Computed values

| formula | space group | theory | bulk modulus [GPa] |
|---|---|---|---|
| In4AlP4Sb | Imm2 | PET-OMAD-S (machine-learned potential) | 62 |